Calculated properties

Compound; Symmetry; Case; Functional; Remark; Energy of substitution [eV]
Rh2Cu5; P-1; Pt substituting for Cu (next to 8 Cu and 4 Rh), 1 in 20; optPBE-vdW; doubtful: it includes the strain energy of another functional's geometry; -0.3
Hf3Sn2S2Se8; P-3m1, trigonal; Ga_{Sn}, 1/6 substitution; mBEEF; doubtful: it includes the strain energy of another functional's geometry; 0.8
Sr2Pd3CuSb4; P-4m2, tetragonal; Bi_{Sb} (site 3 of 3), 1/16 substitution; r2SCAN+SOC; doubtful: it includes the strain energy of another functional's geometry; 0.6
Pb6Sn2Se7Te; Pm; Sb substituting for Se (site 4 of 7), 1 in 14; r2SCAN+SOC; doubtful: it includes the strain energy of another functional's geometry; 1.5